Simulation summary

Calculations on the reaction O-H* + Hf(NMe2)4 → O-Hf(NMe2)3* + HNMe2 (Hf(NMe2)4 = tetrakis(dimethylamido)hafnium) at a full inhibitor layer of butanoic acid (bound by nPrCOOH + OH* → C4H7O2* + H2O; 5.0 per nm²), less one molecule per cell, on amorphous HfO₂ surface with an OH density of 6.7 nm⁻² (A = 1.19 nm² per cell) with r2SCAN+rVV10 (remark: a surface atom is drawn up, over an unknown barrier; an unconfirmed saddle; one patch of a glass that a learned potential made) yield a q_Bader of the reacting O atom at the transition state of -1.33 e, a q_Bader of the reacting H atom at the transition state of 0.56 e, a q_Bader of the reacting Hf atom at the transition state of 2.50 e and a q_Bader of the reacting N atom at the transition state of -1.25 e.